Computed values

Compound	Symmetry	System	Theory	Strain energy E_s [meV per atom]	Average in-plane normal stress (+ tensile, − compressive) [GPa]
ordered Ge0.5Si0.5O2	P21, monoclinic	+1.5% biaxial strain in the (001) plane, other dimensions held	PBE	0.607	0.752